A 2D sheet of WSSe was studied in GGA-PBEsol, where its ionisation energy equals 5.37 eV.
A 2D sheet of As2Se3 (+1.6% uniaxial strain along the shortest lattice vector) was studied in r²SCAN (remark: doubtful: it relaxed to a cell whose proportions differ from the given one's by over 8%), where its ionisation energy equals 5.77 eV.